{"compound": "vanadium carbide (VC)", "space_group": "Fm-3m", "system": "H trapped at a vacancy of V", "method": "RPBE on rescaled r2SCAN geometries", "remark": "not checked against measurements; run without spin, though r2SCAN would give the crystal moments; the lone vacancy reconstructs, with host C displaced off the lattice sites", "base-10 logarithm of the number of vacancies per host atom needed to bind half of the hydrogen atoms at 100 °C": -26.6, "base-10 logarithm of the number of vacancies per host atom needed to bind half of the hydrogen atoms at 400 °C": -14.6, "base-10 logarithm of the number of vacancies per host atom needed to bind half of the hydrogen atoms at 800 °C": -9.2}
{"compound": "a free-standing (111) film of 5 cation layers cut from cubic (Fm-3m) ZrO2", "system": "at -1.5% biaxial strain, bare, held to its symmetry", "method": "r2SCAN+rVV10", "remark": "not checked against measurements; keeps its phase only while its symmetry is held", "mean bond distance from surface O to its 3 nearest-neighbor cations [Å]": 2.20, "average q_Bader of surface O bound to 3 cations [e]": -1.35, "mean bond distance from surface O to its 4 nearest-neighbor cations [Å]": 2.18, "average q_Bader of surface O bound to 4 cations [e]": -1.36}
{"compound": "amorphous In-Zn oxide (In:Zn = 1:1)", "system": "O atom (bonded to 2 In and 1 Zn; to 2 In and 2 Zn without the defect; 3.07 Å from the defect) at an O vacancy (charge 0; the missing O was bonded to 1 In and 3 Zn; nearest metals Zn at 1.4 Å, Zn at 1.8 Å, Zn at 1.9 Å, In at 2.3 Å and Zn at 3.0 Å)", "method": "DFT (r2SCAN)", "remark": "such values missed their lab check; a learned potential made the glass", "¹⁷O quadrupolar coupling constant C_Q [MHz]": 3.28, "quadrupolar asymmetry": 0.68}
{"compound": "CuGe2La", "space_group": "Cmcm", "system": "r2SCAN cell and atomic positions, with b > a > c", "method": "PBEsol + Boltzmann transport with a constant mean free path", "remark": "the same calculation in r2SCAN missed its lab check; the mean Hall coefficient's sign depends on the scattering that is assumed; so anisotropic that a polycrystal's value can lie far from the mean", "ordinary low-field Hall coefficient R_H for B ∥ a at 295 K (negative for electrons) [×10⁻¹⁰ m³/C]": 6.27, "normal Hall coefficient at 295 K (low field along b, negative for n-type conduction) [×10⁻¹⁰ m³/C]": -2.06, "R_H (ordinary, B → 0, B ∥ c, T = 295 K, negative if electron-like) [×10⁻¹⁰ m³/C]": -1.60, "ordinary Hall coefficient R_0 in the weak-field limit at 295 K, averaged over directions (negative for electron-like carriers) [×10⁻¹⁰ m³/C]": 0.868}
{"compound": "alpha-quartz SiO2", "space_group": "P3221", "system": "C on Si's site, net spin 1 μB at charge +1 and 0 μB at charge 0", "method": "HISS", "remark": "such values missed their lab check", "E_rel (q = 0, from the q = +1 geometry) [eV]": 3.09}
{"compound": "Re substituting for Mo at the Σ9 (114)[1-10] symmetric tilt grain boundary in bcc Mo", "system": "1 Re/(0.21 nm² GB), tension ⊥ GB, T = 0 K, fixed lateral cell, 36-site bicrystal, min. width 4.5 Å, GB–GB distance 14 Å, ε vs. clean bicrystal length, tension > 0", "method": "DFT-PBEsol", "remark": "not fully relaxed", "σ_n at ε = 15% [GPa]": 22.0}
{"compound": "I7Ta3", "space_group": "Cmce", "method": "rev-vdW-DF2", "top of the phonon spectrum, neglecting LO/TO splitting [1/cm]": 197, "zero-point vibrational energy [eV atom⁻¹]": 0.020, "phonon entropy at 298 K per mole of formula units [J/(mol K)]": 447.2}
{"compound": "Cu(hfac)2 adsorbed on Al-terminated θ-CuAl2(001) precovered with 2.7 C2H5 per nm²", "system": "1.83 nm² cell, hfac: hexafluoroacetylacetonate", "method": "rev-vdW-DF2", "remark": "the surface itself rearranges; it may split as it lands", "q_ads (Bader) [e]": -4.87, "adsorbate-induced work function change [eV]": 0.40, "highest-frequency harmonic mode of the adsorbate [1/cm]": 3115}